First-principles data

tetragonal Al3Ni2V in P4/mmm, tetragonal; HSE; DOS within ~0.2 eV of EF 0.304 states/eV per atom
tetragonal CdSn4S3Se2 in I4mm, tetragonal, constrained to the Pb4CdS3Se2 lattice; optB88-vdW; DOS within ~0.2 eV of EF 0.028 states/eV per atom
TiAg in Pmma, +1.2% biaxial strain in the (010) plane; r²SCAN; DOS within ~0.2 eV of EF 0.721 states/eV per atom; mean Fermi velocity ⟨vF⟩ 3.959 10⁵ m/s; spin polarization P close to the Fermi level 0.38 %; maximum local spin moment 1.184 Bohr magnetons; average in-plane stress (tensile positive) 1.927 GPa
CuTlTe2 in I-42d; DFT-LDA; DOS within ~0.2 eV of EF 0.110 states/eV per atom